Computed values

CN3Ti4(110) in P4/mmm, No. 123, slab thickness = 4.2 Å by DFT-r2SCAN → work function 2.74 eV
Hf2TiSi3C6 in Cm by DFT-PBE (remark: doubtful) → electron effective mass 0.89 m_e
NbVO5 in P2/m by DFT-r2SCAN → formation energy -2.63 eV/atom
GeSc2SeTe3(100) in Imm2, No. 44, slab thickness = 5.8 Å by DFT-PBE → surface energy 0.09 J/m2
Al2CNTi2(010) in Imm2, No. 44, slab thickness = 4.2 Å by DFT-PBEsol → surface energy 1.39 J/m2
Ga2In2S3Te in R3m, No. 160 by MACE-MPA-0+D3(BJ) (machine-learned potential) (remark: doubtful: the cell is unstable against strain in DFT) → shear modulus (Hill average) 17.60 GPa, Young's modulus (Hill average) 43.91 GPa, elastic constant C11 59.65 GPa, elastic constant C12 21.55 GPa, elastic constant C13 10.66 GPa, elastic constant C33 57.02 GPa
O3W in Pm-3m, No. 221, neutral oxygen monovacancy, 32-atom cell, W-rich growth conditions by DFT-PBE → formation energy 0.51 eV
ClGaTe in Pnnm, No. 58, 2D sheet, 2 monolayers by SCAN → electron affinity 4.26 eV
Ge2STe in Cm, (010) surface, 6.0 Å film by DFT (LDA) → ionization potential 4.96 eV
TaNb3AsP3 in Cm, (010) surface, 8.4 Å film by DFT-PBEsol → density of states within about 0.2 eV of the Fermi level 0.638 states/eV per atom
Ge(111), slab thickness 6.7 Å, H-passivated by DFT-PBEsol → computed band gap 0.52 eV
Ag4O4W in I4/mmm, No. 139 by DFT-PBE → volume 14.7 Å³/atom
TiRuO4 in Cmmm, N substituting for O (next to 2 Ru and 1 Ti), 25% N by DFT-PBEsol → density of states within about 0.4 eV of the Fermi level 0.278 states/eV per atom
TiGeO4 in Cmmm by MACE-MPA-0 (machine-learned potential) → volume 10.2 Å³/atom
HfO4Sn in Pnc2, No. 30 by DFT-r2SCAN → volume 12.0 Å³/atom
rutile O2V(001), slab thickness = 5.7 Å by RPBE (remark: doubtful: it includes the strain energy of another functional's geometry) → surface energy 0.67 J/m2
AsBr2KSn2(11-20) in P-6m2, No. 187, slab thickness = 6.3 Å by SCAN (remark: doubtful: it includes the strain energy of another functional's geometry) → surface energy 0.32 J/m2
BN in P-6m2, No. 187, 2D sheet, 1L by r2SCAN+rVV10 → electron affinity 0.86 eV [expt.: BN (cubic, F-43m): electron affinity = -0.3 eV]
willemite-II N4Si3 in I-43d, No. 220, neutral nitrogen monovacancy, 28-atom cell, N-rich growth conditions by DFT-PBEsol (remark: doubtful) → formation energy 5.42 eV
zinc-blende CdSe in F-43m, (110) surface, 6.6 Å film by HSE06@PBE → computed band gap 2.20 eV [expt.: bulk CdSe (zincblende, F-43m): band gap = 1.7 eV (300 K)]
WC-type MoN(11-20), slab thickness = 8.5 Å by DFT (LDA) (remark: doubtful: it includes the strain energy of another functional's geometry) → surface energy 2.57 J/m2
NbS2Se2W in Cm, No. 8, 2D sheet, 3 monolayers by DFT-PBEsol (remark: doubtful) → work function 5.49 eV
AlAs4GaIn2 in Pmm2, No. 25, cadmium-for-gallium substitution, sublattice concentration 1/4 by DFT (LDA) → lattice constant a 4.126 Å, lattice constant b 8.248 Å, lattice constant c 5.846 Å, change in volume per atom 0.913 %
marcasite FeS2 in Pnnm, (001) surface, 5.1 Å film by DFT-HSE06 (remark: doubtful: the k-mesh, or the interpolation on it, may be too coarse) → computed smallest direct gap 0.206 eV